r2SCAN gives TaTeO5 in P1 (remark: signs depend on the cell's orientation) a piezoelectric charge coefficient d31 of -0.1 pC/N, a piezoelectric charge coefficient d32 of 5.7 pC/N, a piezoelectric charge coefficient d33 of -1.7 pC/N, a piezoelectric charge coefficient d34 of -3.1 pC/N, a piezoelectric charge coefficient d35 of -0.4 pC/N and a piezoelectric charge coefficient d36 of -9.4 pC/N.
r2SCAN+rVV10 and r2SCAN predicts that TbTlP2Se6 in P2_1 (remark: signs depend on the cell's orientation) has a piezoelectric charge coefficient d14 of 4.1 pC/N, a piezoelectric charge coefficient d16 of -4.3 pC/N, a piezoelectric charge coefficient d21 of -1.2 pC/N, a piezoelectric charge coefficient d22 of -1.9 pC/N, a piezoelectric charge coefficient d23 of 0.6 pC/N and a piezoelectric charge coefficient d25 of 6.5 pC/N.